Calculated properties

GGA-PBEsol run on tetragonal Al2GaSb3 (I-4m2), Ge_Sb center (next to 4 Al), 1 of 15 replaced finished: ΔE_sub = 0.75 eV
vdW-DF-C09 run on Ge3Si4 (P1), neutral Si-on-Ge antisite (site 1 of 6), 28-atom cell, Si-rich (remark: doubtful: it includes the strain energy of another functional's geometry) finished: E_f = 0.00 eV
HSE06@PBE run on triclinic Zn3MgCl8 (P1), S_Cl center (site 4 of 8), 1 of 16 replaced finished: calculated largest spacing between adjacent energy levels near the Fermi level = 2.884 eV, calculated E_LUMO − E_HOMO = 2.320 eV, net spin magnetization integrated over the cell = 1 μ_B, largest local spin magnetic moment μ_spin = 0.460 μ_B
PET-MAD-S 1.6+D3(BJ) (machine-learned potential) run on WSSe (R3m), sheet, 2 layers finished: cleavage energy E_cl = 0.52 J m⁻²
PBE+D3(BJ) run on hexagonal MoTaS2Te2 (P-6m2), I_Te center, 1 of 8 replaced finished: DOS within ~0.4 eV of E_F = 0.485 states/eV per atom
r2SCAN+rVV10 run on orthorhombic MoTiSi2 (100) (Pmn2_1), t_film = 7.9 Å finished: DOS within ~0.2 eV of E_F = 0.658 states/eV per atom
GGA-PBEsol run on tetragonal Al3CuCoIr (P4mm), Si_Al center (next to 4 Cu and 4 Ir), 1 of 12 replaced finished: ΔE_sub = 0.77 eV
Stillinger-Weber (force field) run on trigonal HgCdS2 (P3m1) finished: volume per atom = 25.0 A^3/atom
GGA-PBE run on orthorhombic W3O8 (Cmmm) finished: unit-cell edge length a = 6.554 Å, cell parameter along the b axis = 10.32 Å, cell parameter along the c axis = 3.820 Å, crystallographic density D_x = 8.735 g/cc, average nearest-neighbor distance = 1.926 Å, mean interatomic distance between tungsten and its 6 nearest neighbouring atoms = 1.982 Å
HSE run on triclinic SnCuF6 (P-1) finished: calculated E_LUMO − E_HOMO = 4.360 eV, largest local spin magnetic moment μ_spin = 0.849 μ_B
GGA-PBEsol run on rhombohedral InSbNi2O6 (R3), Sn_In center, 1 of 4 replaced (remark: doubtful) finished: net spin magnetization integrated over the cell = 0.430 μ_B, largest local spin magnetic moment μ_spin = 1.389 μ_B
rev-vdW-DF2 run on trigonal Mg3I5Cl (P31m) finished: electron band mass = 0.26 mₑ